Simulation summary

[HSE06 hybrid DFT] KNaTaNbS6 [P1] (remark: doubtful: it includes the strain energy of another functional's geometry): ΔE_mix vs. Cm KNaNb2S6 and Cm KNaTa2S6 = -0.967 meV per atom